Calculated properties

hexagonal SiC (space group P6_3mc, No. 186), Ge_Si at the (4,1) SF on (0001), 4H polytype, Zhdanov stacking sequence running towards the silicon face, in the 0 charge state | HSE06 on r²SCAN geometries (VASP) (remark: not checked against measurements) | ΔE_seg = E(site nearest fault plane) − E(bulk hexagonal site) 0.019 eV | minimum segregation energy near the stacking fault (bulk h-site reference, negative for binding) 0.001 eV
unsupported 8-cation-layer (011) slab cleaved from ferroelectric o-Hf0.5Zr0.5O2 (Pca21), polarization along c, Hf and Zr on alternating planes, (1×2) surface cell of 75 Å² with 3 extra F⁻ on the positive side and 3 F on O sites on the negative side | r²SCAN+rVV10 (remark: the same calculation in HSE06 missed its lab check; the k-mesh can miss a band edge) | ionisation energy I from bulk E_v at the surface with positive bound charge 7.15 eV | ionisation potential from the bulk valence band maximum at the negatively polarised face 7.15 eV